Relaxed structures from a DFT study of these cases:
- N on O's site with added H near the interface of amorphous HfO2 on amorphous InGa3Zn2O8
- N on O's site near the interface of amorphous HfO2 on amorphous InGa3Zn2O8

They can include metastable forms and reference structures, such as a clean host or a free molecule. Learned potentials proposed many of the starting structures, and made any amorphous part.

A periodic cell (Ga30HHf40In10NO159Zn20, charge +2), relaxed in HSE06:
261
Lattice="11 0 0 0 11 0 0 0 25.96" pbc="T T T"
O 6.271 8.414 0.003
Ga 0.858 4.859 0.176
O 0.627 1.344 0.402
Ga 1.791 9.379 0.57
O 4.504 5.754 0.729
O 4.285 10.993 0.666
O 10.27 5.864 0.94
O 0.454 8.13 0.866
O 3.425 8.468 0.908
Zn 4.762 1.894 0.997
In 9.747 2.439 1.104
O 7.724 9.965 1.293
Zn 7.294 0.846 1.696
O 1.813 5.525 1.661
O 7.176 5.856 1.708
Zn 7.071 7.974 1.77
In 9.783 9.795 1.842
O 1.04 10.384 1.974
Ga 1.398 1.295 2.147
O 6.219 2.625 2.143
Zn 5.694 4.582 2.067
Ga 4.486 9.778 2.094
O 3.146 2.027 2.193
Ga 0.5 6.787 2.266
O 0.589 3.027 2.404
In 3.455 6.768 2.434
O 8.997 7.785 2.374
O 9.346 0.856 2.476
Ga 8.891 5.635 2.53
O 8.924 3.743 2.559
Zn 2.591 3.846 2.691
O 5.211 8.079 2.85
O 5.772 0.05 2.973
O 1.718 7.859 3.143
O 4.206 4.9 3.357
O 3.347 10.169 3.497
Zn 7.548 2.897 3.599
O 10.589 5.809 3.552
Zn 4.049 1.017 3.703
Ga 1.517 9.661 3.738
Ga 0.125 4.073 3.876
O 10.262 9.638 4.014
O 1.154 0.758 4.106
O 8.191 6.048 4.309
In 10.068 0.786 4.502
In 9.022 7.956 4.52
Ga 6.732 10.64 4.457
O 1.86 4.27 4.58
Ga 5.425 7.867 4.694
O 7.067 8.88 4.715
O 8.008 0.954 4.939
O 3.467 6.891 4.861
O 10.215 2.971 5.042
O 6.626 3.556 5.112
Ga 3.436 5.048 5.128
O 3.683 1.977 5.275
Ga 7.217 5.196 5.553
O 1.575 9.282 5.591
O 5.883 6.426 5.703
O 5.837 0.24 5.96
In 1.888 1.319 6.005
Zn 5.057 2.938 6.142
Ga 2.733 8.009 6.089
O 4.536 8.685 6.324
O 9.67 7.899 6.514
O 10.787 0.34 6.593
Ga 7.395 1.128 6.725
Zn 10.969 9.324 6.665
Ga 10.395 3.407 6.801
O 4.031 4.546 6.828
Ga 4.685 10.383 7.062
O 1.036 2.716 7.301
O 7.942 5.178 7.277
O 2.985 0.023 7.368
O 10.508 5.143 7.376
Zn 5.583 7.212 7.384
O 6.286 2.335 7.572
O 9.052 2.34 7.593
Ga 9.12 6.584 7.673
O 2.039 7.359 7.671
O 8.239 10.772 7.75
Zn 1.099 5.71 8.077
Ga 9.843 0.65 8.178
O 7.323 7.585 8.276
O 5.703 10.337 8.589
In 7.656 3.625 8.674
Ga 4.172 4.654 8.749
Ga 7.384 9.395 8.728
O 0.379 9.734 8.664
O 4.499 6.661 8.882
Ga 2.145 10.33 8.853
Zn 1.726 2.624 9.017
Zn 5.389 1.603 9.148
O 3.72 2.873 9.144
O 9.966 6.919 9.385
Ga 2.801 7.373 9.423
O 5.965 4.63 9.556
O 2.371 5.415 9.563
O 3.374 9.168 9.593
O 1.89 0.76 9.938
O 9.858 0.963 10.018
Ga 10.696 8.643 10.014
O 8.884 9.312 10.045
O 7.123 2.074 10.094
In 6.247 6.635 10.156
O 6.383 8.802 10.429
O 8.769 4.214 10.486
O 1.312 7.751 10.6
Ga 4.824 9.913 10.562
O 4.775 0.724 10.709
O 1.105 3.124 10.773
Ga 9.525 5.861 10.831
Ga 8.299 1.031 11.009
Zn 0.442 0.398 11.105
In 3.24 1.968 11.198
Ga 1.84 4.79 11.357
Zn 7.157 3.451 11.548
Ga 7.842 9.136 11.53
O 3.504 3.974 11.71
O 10.99 5.278 11.736
N 7.909 6.523 11.74
O 4.961 6.642 11.822
O 0.029 9.537 11.823
In 10.298 3.13 12.103
O 7.651 10.767 12.239
H 7.595 5.757 12.341
O 4.708 9.492 12.351
O 8.344 2.135 12.517
Ga 4.667 5.027 12.55
Ga 1.167 7.986 12.475
O 7.79 7.659 12.627
O 10.973 1.247 12.79
O 2.127 6.254 12.826
O 2.784 0.886 12.896
O 6.262 4.228 12.979
Zn 5.598 7.984 13.062
O 1.258 3.624 13.395
O 10.664 7.356 13.435
Zn 10.412 10.416 13.454
Zn 3.516 10.204 13.585
O 9.705 4.2 13.848
Hf 0.33 5.432 13.909
O 2.187 8.601 13.972
Hf 1.559 1.828 14.146
Hf 7.404 0.867 14.151
O 4.309 5.229 14.396
O 5.724 2.058 14.736
Hf 3.212 6.922 14.715
O 8.935 10.684 14.687
Zn 9.454 7.591 14.883
O 5.026 7.908 14.875
O 0.57 10.808 15.037
Hf 5.772 4.044 15.09
O 6.149 10.625 15.258
O 8.46 2.121 15.376
O 1.72 5.681 15.398
O 3.005 2.371 15.514
O 3.329 10.553 15.489
O 7.372 5.051 15.635
O 10.164 5.881 15.67
O 0.358 2.198 15.768
Hf 9.176 4.053 15.864
O 8.047 8.064 16.007
Hf 9.944 0.827 16.121
Hf 4.598 0.974 16.142
Hf 1.628 9.473 16.154
Hf 6.178 8.86 16.423
O 2.774 7.723 16.57
O 10.987 8.097 16.611
O 5.417 3.952 17.054
O 10.994 4.104 17.104
Hf 0.726 6.184 17.133
Hf 1.829 2.974 17.17
O 5.535 7.168 17.513
O 10.114 10.37 17.503
O 5.956 1.196 17.614
O 8.462 4.248 17.748
Hf 6.86 5.57 17.846
Hf 9.127 8.508 17.78
O 9.543 1.825 17.883
O 3.509 1.869 17.896
O 7.464 9.647 17.922
O 4.925 9.701 17.863
O 2.132 10.136 17.872
O 2.205 4.817 18.02
Hf 3.72 8.051 18.446
O 1.057 1.766 18.566
O 8.259 6.838 18.634
Hf 5.277 2.816 18.832
Hf 10.082 3.634 18.944
O 10.771 5.751 18.93
O 1.678 7.486 18.938
Hf 6.422 10.944 19.238
Hf 10.103 0.42 19.261
Hf 2.685 0.498 19.338
O 6.113 4.714 19.463
O 10.165 8.422 19.529
O 3.864 6.43 19.668
O 6.921 2.067 19.809
Hf 1.801 5.605 19.943
O 4.638 0.923 19.982
O 3.273 9.398 20.063
O 8.385 10.788 20.093
O 0.801 10.766 20.176
O 0.754 3.888 20.332
O 8.876 4.521 20.291
O 9.9 2.066 20.462
O 4.196 3.435 20.453
Hf 9.479 6.496 20.467
Hf 0.99 8.759 20.509
O 6.149 9.754 20.923
O 2.373 1.598 21.133
Hf 4.743 5.319 21.219
Hf 7.58 3.274 21.291
O 0.433 6.789 21.26
O 8.063 7.685 21.302
Hf 0.575 2.28 21.559
O 2.672 5.602 21.756
Hf 8.116 9.628 21.801
Hf 4.381 9.052 21.875
O 10.285 9.459 21.922
Hf 4.208 2.015 22.032
O 6.638 4.919 22.005
O 5.293 7.189 22.01
O 2.296 8.439 22.129
O 6.221 2.16 22.511
O 9.15 5.745 22.489
O 4.236 10.968 22.527
O 8.697 2.824 22.914
O 4.239 3.978 22.915
Hf 7.239 6.696 22.954
O 0.487 3.47 23.14
Hf 1.639 6.776 23.09
O 0.436 0.937 23.243
O 7.176 8.729 23.458
O 8.679 10.753 23.471
Hf 10.668 10.149 23.735
Hf 9.669 4.366 23.854
O 3.17 1.716 24.022
O 0.361 8.215 23.979
O 4.265 8.929 24.011
Hf 7.096 2.227 24.418
O 3.099 6.367 24.413
O 0.307 5.798 24.505
O 5.787 5.984 24.468
Hf 3.929 10.864 24.568
O 6.084 0.326 24.699
Hf 1.273 2.177 24.69
O 8.453 6.662 24.741
Hf 4.138 4.496 24.8
O 8.025 3.972 25.014
O 1.927 10.318 24.977
Hf 7.503 9.953 25.13
O 5.418 3.021 25.415
Hf 10.191 7.368 25.388
Hf 4.628 7.47 25.36
O 10.667 3.503 25.532
O 2.326 3.826 25.479
O 9.6 9.422 25.475
Zn 7.22 5.517 25.8
O 8.215 1.337 25.893

A periodic cell (Ga30HHf40In10NO159Zn20, charge +1, net moment 1 μB), relaxed in HSE06:
261
Lattice="11 0 0 0 11 0 0 0 25.96" pbc="T T T"
O 6.265 8.405 0.004
Ga 0.857 4.855 0.164
O 0.628 1.341 0.395
Ga 1.793 9.368 0.56
O 4.501 5.75 0.725
O 4.288 10.988 0.664
O 0.473 8.104 0.849
O 10.265 5.852 0.934
O 3.427 8.461 0.904
Zn 4.759 1.89 0.987
In 9.75 2.431 1.099
O 7.71 9.963 1.295
Zn 7.287 0.845 1.696
O 1.813 5.511 1.654
O 7.174 5.848 1.698
Zn 7.066 7.964 1.768
In 9.777 9.797 1.829
O 1.036 10.373 1.958
Ga 1.398 1.284 2.143
O 6.213 2.616 2.135
Zn 5.691 4.577 2.06
Ga 4.488 9.77 2.09
O 3.146 2.02 2.188
Ga 0.501 6.773 2.257
O 9 7.779 2.349
O 0.586 3.015 2.403
In 3.455 6.76 2.432
O 9.339 0.851 2.475
O 8.912 3.729 2.544
Ga 8.891 5.618 2.516
Zn 2.596 3.839 2.688
O 5.206 8.07 2.851
O 5.769 0.043 2.985
O 1.717 7.843 3.139
O 4.21 4.901 3.356
O 10.588 5.791 3.542
O 3.337 10.158 3.481
Zn 7.545 2.888 3.592
Zn 4.044 1.003 3.699
Ga 1.507 9.645 3.729
Ga 0.138 4.062 3.883
O 10.278 9.623 3.985
O 1.159 0.74 4.094
O 8.186 6.037 4.289
In 10.073 0.772 4.499
In 9.026 7.947 4.491
Ga 6.732 10.63 4.467
O 1.874 4.263 4.568
Ga 5.422 7.859 4.697
O 7.071 8.865 4.691
O 3.465 6.886 4.875
O 8.021 0.919 4.962
O 10.225 2.95 5.033
O 6.612 3.545 5.091
Ga 3.443 5.042 5.138
O 3.684 1.938 5.285
Ga 7.212 5.18 5.533
O 1.59 9.277 5.585
O 5.893 6.422 5.703
O 5.86 0.207 5.986
In 1.898 1.243 6.014
Zn 5.066 2.898 6.149
Ga 2.744 8.007 6.113
O 4.553 8.672 6.332
O 9.691 7.881 6.466
O 10.786 0.299 6.572
Zn 10.989 9.296 6.675
Ga 7.428 1.073 6.763
Ga 10.422 3.368 6.798
O 4.061 4.522 6.817
Ga 4.716 10.355 7.104
O 1.033 2.627 7.312
O 10.528 5.113 7.313
O 7.944 5.164 7.252
Zn 5.636 7.214 7.391
O 3.006 10.984 7.384
O 6.304 2.299 7.568
O 9.068 2.296 7.579
Ga 9.127 6.568 7.613
O 2.032 7.4 7.7
O 8.273 10.731 7.813
Ga 9.888 0.616 8.191
Zn 0.974 5.83 8.208
O 7.368 7.586 8.281
O 5.735 10.322 8.619
In 7.668 3.602 8.652
Ga 4.194 4.657 8.739
O 0.384 9.759 8.672
Ga 7.418 9.374 8.829
O 4.518 6.659 8.87
Ga 2.17 10.319 8.886
Zn 1.759 2.632 9.014
O 3.745 2.878 9.145
Zn 5.415 1.592 9.171
O 10.146 6.87 9.241
Ga 2.828 7.375 9.441
O 5.99 4.634 9.528
O 2.372 5.439 9.582
O 3.41 9.162 9.609
O 1.918 0.76 9.949
O 9.871 0.929 10.028
Ga 10.729 8.654 10.035
O 7.132 2.092 10.102
O 8.925 9.198 10.147
In 6.253 6.649 10.169
O 8.915 4.104 10.393
O 6.43 8.823 10.491
O 1.325 7.775 10.613
Ga 4.851 9.902 10.623
O 4.787 0.717 10.728
Ga 9.643 5.788 10.662
O 1.161 3.116 10.781
Ga 8.303 1.029 11.01
Zn 0.468 0.424 11.124
In 3.265 1.984 11.209
Ga 1.876 4.792 11.388
N 8.029 6.437 11.395
Zn 7.233 3.503 11.544
O 3.546 3.996 11.718
O 0.033 5.286 11.706
Ga 7.896 9.036 11.679
O 5.005 6.682 11.851
O 0.092 9.578 11.852
In 10.326 3.142 12.098
O 7.652 10.781 12.213
H 7.78 5.985 12.273
O 4.633 9.441 12.379
O 8.377 2.155 12.506
Ga 4.713 5.061 12.545
Ga 1.165 8.02 12.497
O 10.996 1.269 12.81
O 2.135 6.299 12.839
O 2.816 0.922 12.923
O 6.288 4.227 12.973
Zn 5.69 8.034 13.146
O 7.682 8.017 13.143
O 1.267 3.671 13.383
O 10.634 7.386 13.41
Zn 10.435 10.419 13.479
Zn 3.507 10.217 13.62
O 9.706 4.243 13.821
Hf 0.308 5.501 13.897
O 2.155 8.623 14.029
Hf 7.422 0.869 14.124
Hf 1.575 1.88 14.14
O 4.322 5.25 14.391
Zn 9.035 7.495 14.554
O 5.739 2.07 14.711
Hf 3.213 6.941 14.72
O 8.946 10.71 14.695
O 4.979 7.946 14.934
Hf 5.782 4.057 15.066
O 0.578 10.829 15.058
O 6.158 10.646 15.265
O 8.479 2.158 15.353
O 1.702 5.696 15.391
O 3.026 2.423 15.509
O 3.338 10.583 15.52
O 7.365 5.096 15.616
O 10.119 5.958 15.633
O 0.386 2.217 15.77
Hf 9.172 4.107 15.838
Hf 9.951 0.86 16.115
Hf 4.609 1.011 16.12
O 8.007 8.01 16.066
Hf 1.609 9.474 16.165
Hf 6.179 8.882 16.438
O 2.759 7.716 16.593
O 0.031 8.127 16.697
O 5.434 3.955 17.036
O 10.976 4.134 17.075
Hf 0.707 6.218 17.105
Hf 1.835 3.001 17.163
O 5.522 7.185 17.535
O 10.119 10.393 17.494
O 5.952 1.207 17.613
O 8.457 4.268 17.729
Hf 9.154 8.508 17.734
Hf 6.86 5.605 17.832
O 9.538 1.839 17.885
O 3.509 1.89 17.89
O 4.953 9.705 17.925
O 7.495 9.683 17.912
O 2.158 10.129 17.889
O 2.194 4.836 18.019
Hf 3.712 8.07 18.451
O 1.061 1.794 18.562
O 8.264 6.853 18.642
Hf 5.283 2.834 18.817
Hf 10.074 3.65 18.922
O 10.769 5.768 18.921
O 1.677 7.51 18.972
Hf 6.412 10.938 19.225
Hf 10.08 0.422 19.257
Hf 2.68 0.515 19.325
O 6.099 4.743 19.444
O 10.152 8.442 19.533
O 3.855 6.442 19.67
O 6.918 2.087 19.804
Hf 1.79 5.622 19.931
O 4.633 0.937 19.985
O 3.266 9.415 20.083
O 8.369 10.807 20.111
O 0.787 10.789 20.171
O 0.741 3.903 20.331
O 8.869 4.533 20.276
O 4.197 3.443 20.442
Hf 9.472 6.512 20.448
O 9.887 2.08 20.453
Hf 0.979 8.775 20.508
O 6.144 9.756 20.927
O 2.371 1.608 21.134
Hf 4.738 5.326 21.2
Hf 7.59 3.278 21.282
O 0.419 6.801 21.264
O 8.059 7.692 21.308
Hf 0.569 2.288 21.54
O 2.664 5.606 21.75
Hf 8.106 9.634 21.801
Hf 4.375 9.057 21.87
O 10.274 9.474 21.925
Hf 4.212 2.015 22.012
O 6.633 4.92 21.992
O 5.29 7.191 22.009
O 2.286 8.447 22.139
O 6.224 2.161 22.509
O 9.139 5.737 22.485
O 4.237 10.972 22.528
O 8.698 2.818 22.912
O 4.234 3.976 22.904
Hf 7.234 6.694 22.946
O 0.482 3.468 23.133
Hf 1.632 6.78 23.078
O 0.43 0.937 23.236
O 7.169 8.729 23.463
O 8.671 10.754 23.482
Hf 10.661 10.153 23.735
Hf 9.668 4.364 23.844
O 3.168 1.715 24.024
O 0.343 8.216 23.974
O 4.263 8.931 24.011
Hf 7.098 2.224 24.409
O 3.093 6.364 24.408
O 0.302 5.797 24.5
O 5.78 5.979 24.462
Hf 3.928 10.866 24.563
O 6.081 0.326 24.699
Hf 1.271 2.175 24.677
O 8.446 6.665 24.738
Hf 4.134 4.492 24.785
O 8.022 3.971 25.005
O 1.926 10.313 24.971
Hf 7.495 9.949 25.131
O 5.416 3.02 25.408
Hf 10.186 7.365 25.386
Hf 4.622 7.466 25.352
O 10.665 3.498 25.525
O 2.323 3.825 25.468
O 9.599 9.423 25.489
Zn 7.214 5.514 25.791
O 8.214 1.336 25.893

A periodic cell (Ga30HHf40In10NO159Zn20, charge +1, net moment 1 μB), relaxed in HSE06:
261
Lattice="11 0 0 0 11 0 0 0 25.96" pbc="T T T"
O 6.304 8.413 0.006
Ga 0.882 4.856 0.17
O 0.638 1.322 0.365
Ga 1.821 9.352 0.553
O 4.525 5.753 0.725
O 4.299 10.982 0.655
O 0.53 8.068 0.835
O 10.293 5.846 0.93
O 3.458 8.462 0.901
Zn 4.78 1.883 0.984
In 9.754 2.432 1.078
O 7.736 9.961 1.313
Zn 7.308 0.846 1.703
O 1.84 5.509 1.657
O 7.192 5.849 1.71
Zn 7.09 7.966 1.774
In 9.801 9.802 1.829
O 1.05 10.363 1.94
Ga 1.407 1.281 2.117
O 6.245 2.607 2.13
Zn 5.724 4.564 2.083
Ga 4.507 9.77 2.086
O 3.159 2.012 2.17
Ga 0.525 6.768 2.26
O 9.03 7.772 2.344
O 0.602 3.014 2.365
In 3.477 6.761 2.427
O 9.369 0.858 2.46
O 8.938 3.729 2.542
Ga 8.908 5.619 2.525
Zn 2.612 3.831 2.662
O 5.228 8.069 2.847
O 5.775 0.044 2.967
O 1.734 7.847 3.139
O 4.223 4.891 3.341
O 10.604 5.79 3.536
O 3.354 10.157 3.475
Zn 7.585 2.869 3.601
Zn 4.049 1.005 3.693
Ga 1.523 9.654 3.716
Ga 0.141 4.051 3.848
O 10.293 9.631 3.979
O 1.18 0.744 4.071
O 8.207 6.038 4.304
Ga 6.742 10.632 4.447
In 10.094 0.776 4.492
O 1.877 4.25 4.535
In 9.04 7.953 4.483
Ga 5.447 7.86 4.693
O 7.09 8.871 4.671
O 3.489 6.884 4.846
O 8.027 0.936 4.913
O 10.241 2.939 5.001
O 6.601 3.579 5.044
Ga 3.433 5.038 5.1
O 3.696 1.96 5.269
Ga 7.217 5.186 5.544
O 1.598 9.283 5.569
O 5.918 6.446 5.725
O 5.874 0.209 5.962
In 1.907 1.269 5.999
Zn 5.088 2.911 6.131
Ga 2.759 8.014 6.069
O 4.56 8.673 6.316
O 9.676 7.912 6.461
O 10.825 0.314 6.56
Zn 10.993 9.312 6.65
Ga 7.466 1.081 6.729
Ga 10.434 3.381 6.764
O 4.049 4.548 6.779
Ga 4.723 10.361 7.075
O 10.517 5.156 7.18
O 1.054 2.678 7.283
O 7.913 5.163 7.285
O 3.016 0.005 7.364
Zn 5.632 7.229 7.413
O 9.096 2.242 7.488
O 6.347 2.32 7.512
Ga 9.11 6.576 7.585
O 2.057 7.407 7.658
O 8.298 10.715 7.772
Zn 0.913 5.897 8.146
Ga 9.907 0.589 8.201
O 7.369 7.58 8.299
O 5.759 10.303 8.578
In 7.829 3.555 8.661
Ga 4.041 4.699 8.664
O 0.358 9.795 8.659
Ga 7.436 9.38 8.811
O 4.554 6.647 8.918
Ga 2.159 10.359 8.866
Zn 1.701 2.651 9.01
Zn 5.447 1.546 9.072
O 3.718 2.908 9.093
O 10.18 6.886 9.185
Ga 2.829 7.407 9.398
O 5.907 4.577 9.451
O 2.34 5.475 9.515
O 3.407 9.183 9.55
O 1.869 0.791 9.929
O 9.814 0.952 10.042
O 7.032 2.221 10.033
O 9.443 3.916 9.978
Ga 10.708 8.66 10.014
H 5.894 3.891 10.135
O 8.906 9.192 10.135
In 6.335 6.668 10.23
Ga 9.694 5.651 10.508
O 6.428 8.841 10.498
O 4.726 0.706 10.6
O 1.332 7.814 10.578
Ga 4.834 9.902 10.594
O 1.294 3.163 10.819
Ga 8.219 1.313 10.989
Zn 0.428 0.435 11.115
In 3.303 2.067 11.126
N 7.977 5.785 11.253
Ga 1.927 4.909 11.373
O 3.602 4.096 11.67
O 0.051 5.31 11.687
Ga 7.875 9.239 11.676
O 0.056 9.598 11.811
O 5.13 6.616 11.918
In 10.484 3.11 12.037
O 7.566 10.99 12.152
O 4.568 9.429 12.344
O 8.483 2.339 12.495
Ga 1.155 8.076 12.465
Zn 7.834 4.31 12.593
Ga 4.811 5.009 12.635
O 2.099 6.353 12.79
O 3.008 1.109 12.91
O 0.174 1.268 12.878
O 7.688 8.115 13.046
Zn 5.718 8.075 13.122
O 6.114 3.904 13.275
O 10.628 7.457 13.402
Zn 10.405 10.472 13.437
O 1.154 3.723 13.46
Zn 3.467 10.301 13.556
O 9.493 4.399 13.714
Hf 0.208 5.559 13.858
O 2.158 8.688 13.98
Hf 7.394 0.986 14.095
Hf 1.821 2.016 14.189
O 4.207 5.286 14.387
Zn 9.012 7.694 14.439
O 8.847 10.786 14.617
Hf 3.164 6.979 14.661
O 4.973 7.922 14.898
O 5.718 1.911 14.989
O 0.275 10.493 15.139
O 6.191 10.518 15.213
O 8.568 2.208 15.311
Hf 5.299 3.851 15.282
O 1.615 5.793 15.313
O 3.035 10.897 15.377
O 3.165 2.897 15.497
O 10.037 5.939 15.62
O 7.064 4.946 15.722
Hf 8.944 4.193 15.814
O 0.696 1.883 15.86
O 8.074 8.011 16.047
Hf 9.961 0.825 16.084
Hf 1.571 9.445 16.169
Hf 4.736 0.581 16.303
Hf 6.202 8.759 16.362
O 2.748 7.721 16.557
O 0.003 8.085 16.796
O 10.954 4.026 16.961
Hf 0.619 6.15 17.045
Hf 1.892 2.973 17.202
O 5.279 4.007 17.272
O 4.742 9.772 17.427
O 9.944 10.391 17.525
O 5.516 7.199 17.588
O 6.054 1.161 17.729
O 8.438 4.275 17.745
Hf 9.103 8.483 17.788
O 3.528 1.769 17.863
O 9.599 1.84 17.863
Hf 6.781 5.54 17.894
O 2.107 10.126 17.898
O 2.144 4.844 17.979
O 7.349 9.57 18.019
Hf 3.688 8.06 18.413
O 1.086 1.78 18.661
O 8.223 6.809 18.663
Hf 5.289 2.762 18.903
Hf 10.106 3.632 18.881
O 10.764 5.74 18.888
O 1.713 7.539 19.028
Hf 10.197 0.457 19.235
Hf 6.589 0.003 19.361
Hf 2.718 0.473 19.351
O 6.175 4.655 19.577
O 3.872 6.381 19.621
O 10.125 8.39 19.571
O 6.992 2.067 19.872
Hf 1.812 5.634 19.908
O 4.691 0.93 20.017
O 3.516 9.422 19.992
O 8.498 10.803 20.148
O 0.847 10.727 20.187
O 0.773 3.915 20.312
O 8.907 4.494 20.261
Hf 9.465 6.466 20.442
O 9.932 2.08 20.452
O 4.171 3.426 20.465
Hf 0.909 8.733 20.542
O 6.248 9.8 21.006
O 2.396 1.576 21.151
Hf 4.744 5.317 21.215
Hf 7.605 3.329 21.309
O 0.414 6.757 21.277
O 8.096 7.68 21.332
Hf 0.607 2.319 21.527
O 2.685 5.608 21.736
Hf 8.2 9.618 21.848
Hf 4.438 9.058 21.85
O 5.324 7.195 21.991
O 10.339 9.444 21.971
Hf 4.218 2.012 22.051
O 6.625 4.923 22.065
O 2.336 8.434 22.067
O 6.228 2.171 22.524
O 9.131 5.692 22.46
O 4.25 10.963 22.529
O 8.697 2.835 22.94
O 4.233 3.983 22.922
Hf 7.266 6.688 22.958
O 0.487 3.481 23.133
Hf 1.675 6.779 23.072
O 0.468 0.945 23.229
O 7.257 8.716 23.504
O 8.744 10.753 23.511
Hf 10.74 10.16 23.779
Hf 9.671 4.381 23.876
O 3.189 1.707 24.034
O 0.403 8.21 23.983
O 4.295 8.919 24.003
Hf 7.112 2.218 24.412
O 3.131 6.369 24.402
O 0.341 5.793 24.493
O 5.817 5.986 24.479
Hf 3.947 10.85 24.558
O 6.098 0.315 24.687
Hf 1.286 2.191 24.667
O 8.516 6.571 24.724
Hf 4.158 4.5 24.805
O 1.932 10.287 24.953
O 8.058 3.927 25.077
Hf 7.54 9.975 25.151
O 5.435 3.018 25.411
Hf 10.228 7.355 25.386
Hf 4.662 7.471 25.357
O 10.696 3.498 25.528
O 2.349 3.827 25.475
O 9.648 9.41 25.514
Zn 7.237 5.492 25.806
O 8.227 1.284 25.88
